Calculated properties

Interstitial hydrogen paired with off-centre substitutional oxygen on the nickel site in NiAl (nickel monoaluminide) in Pm-3m, #221 (CsCl-type, 108 sites, 2.09 Å separation, no host atom shared as a neighbour, H surrounded by 1 Ni, O by 4 Al and 1 Ni) was studied in r2SCAN, where its displacement of O off the lattice site equals 1.23 Å.